Simulation summary

compound, theory, remark, result
amorphous In₀.₅₄Sn₀.₂₄Zn₀.₁₄Si₀.₀₈O₁.₅₉, r²SCAN, a learned potential made the glass, static dielectric constant 15.3
amorphous Zr₀.₆₂Ta₀.₂₇Al₀.₁₁, r²SCAN, a learned potential made the glass, density 8.510 g/cm³; mean coordination 12.3; mean bond length 3.104 Å; formation energy 0.0561 eV/atom
"amorphous silicon yttrium aluminum oxynitride (Y/(Si+Y+Al) = 0.36, Al/(Si+Y+Al) = 0.25, N/(N+O) = 0.2)", r²SCAN, a learned potential made the glass, static dielectric constant 11.4
amorphous Ti50Hf37Al13 oxide, r²SCAN+rVV10, a learned potential made the glass, density 6.076 g/cm³; Young's modulus 142 GPa; mean coordination of the cations 5.91; mean bond length 1.999 Å; formation energy -3.46 eV/atom
amorphous Sn₀.₅₇Ga₀.₂₇Zn₀.₁₆O₁.₇, r²SCAN+rVV10, a learned potential made the glass, density 6.192 g/cm³; Young's modulus 129 GPa; mean coordination of the cations 5.34; mean bond length 2.021 Å; formation energy -1.79 eV/atom
amorphous Al₀.₅La₀.₃₇Si₀.₁₃O₁.₅₆, HSE, a learned potential made the glass, calculated gap with tail states 5.29 eV
amorphous Hf₀.₉Ge₀.₀₅Te₀.₀₅Ox, r²SCAN, a learned potential made the glass, static dielectric constant 18.6
"amorphous aluminum boron silicon oxynitride (B/(Al+B+Si) = 0.39, Si/(Al+B+Si) = 0.16, N/(N+O) = 0.46)", r²SCAN, a learned potential made the glass, static dielectric constant 7.38
amorphous Ta₀.₆₇W₀.₃₃O₂.₆₇, r²SCAN with HSE06's shift, a learned potential made the glass, calculated Tauc gap 4.17 eV; refractive index at 633 nm 2.035
amorphous Ta₀.₈₃Hf₀.₁Al₀.₀₇O₂.₃₈, r²SCAN, a learned potential made the glass, static dielectric constant 18.0
"amorphous yttrium hafnium oxynitride (Hf/(Y+Hf) = 0.47, N/(N+O) = 0.26)", r²SCAN, a learned potential made the glass, static dielectric constant 21.5
amorphous ZnGaInOx (Zn:Ga:In = 62:31:7), r²SCAN with HSE06's shift, a learned potential made the glass, refractive index at 633 nm 1.994
amorphous Te₀.₅₂As₀.₄₈, r²SCAN+D3, a learned potential made the glass, formation energy 0.117 eV/atom
amorphous Ta₀.₅₄Ge₀.₂₆Ti₀.₂O₂.₂₇, r²SCAN with HSE06's shift, a learned potential made the glass, calculated Tauc gap 4.54 eV; refractive index at 633 nm 2.068
amorphous Al₀.₅₁Zr₀.₃₄Ti₀.₁₅O₁.₇₅, r²SCAN, a learned potential made the glass, static dielectric constant 15.5
glassy Si-B-O (cation ratio Si:B = 54:46), r²SCAN with HSE06's shift, a learned potential made the glass, calculated Tauc gap 8.23 eV; refractive index at 633 nm 1.460